| Compound | Space group | System | Method | Remark | Result |
|---|---|---|---|---|---|
| C₄H₁₂O₁₄P₂Zn | P-1 | - | r²SCAN+rVV10 and r²SCAN | - | conduction-band Fröhlich electron–phonon coupling constant 6.59; dimensionless Fröhlich hole–phonon coupling constant 7.85; average LO phonon energy 64 meV |
| AgCuHgSnS4 | I-4 | at 300 K | r²SCAN | - | phononic part of the thermal conductivity 0.99 W/m-K; isotopically pure κ_ph 0.99 W/m-K; lattice thermal conductivity at a grain size of 100 nm 0.72 W/m-K; phonon thermal diffusivity D_ph 0.59 mm²/s; C_V 1.68 MJ/(m³ K); specific-heat-weighted anharmonic phonon linewidth in percent of frequency 4.0 |
| In2Te2S | Imm2 | - | HSE06 with spin–orbit coupling | - | Seebeck coefficient at zero doping and T = 900 K -540 uV/K |
| MnThSe₃ | Cmcm | - | r²SCAN | - | frequency of the highest phonon mode 254 1/cm; highest LO phonon frequency at Γ 254 1/cm; centroid of the phonon DOS 126 1/cm; Debye characteristic temperature from the first moment of the phonon spectrum 241 K; largest gap in the vibrational density of states (VDOS) 8 1/cm; zero-point vibrational energy 23.3 meV/atom |
| PdInTaO₆ | P4₂nm | - | r²SCAN | without LO-TO splitting | highest optical phonon frequency at Γ 802 1/cm |
| thorium titanate | C2/m | T = 300 K | r²SCAN | - | median heat-carrier MFP 25 nm; median group speed of heat-conducting phonon modes 2.9 km s⁻¹; thermal-conductivity-weighted median phonon lifetime 9.7 ps |
| BiSb₃Te₆ | Cm | hole carriers | r²SCAN with spin–orbit coupling | The undoped crystal's own electrons and holes change the coefficient by 10 μV/K or more up to 10¹⁸ per cm³ at 300 K, up to 10¹⁹ at 600 K and up to 10²⁰ at 900 K, and the second set's often at heavier doping and lower temperature too. Those values hang on the gap, and on giving electrons and holes the same relaxation time. r2SCAN usually makes a gap too narrow. HSE06 gives these bands a gap of 0.12 eV | Seebeck coefficient α for a doping density of 1e+18/cm³ at 900 K 35 uV/K; Seebeck coefficient α for a doping density of 1e+19/cm³ at 900 K 59 uV/K; Seebeck coefficient α for a doping density of 1e+20/cm³ at 900 K 166 uV/K; Seebeck coefficient α for a doping density of 1e+21/cm³ at 900 K 77 uV/K |
| CdZn₃Se₄ | P-43m | - | r²SCAN | - | frequency of the most intense Raman mode 56 1/cm; percentage contribution of the strongest mode to the total integrated Raman intensity 74; Raman efficiency (strongest line) 240 ×10⁻⁹ per cm per sr; total Raman scattering efficiency S 320 ×10⁻⁹ per cm per sr; average electronic dielectric constant 6.46 |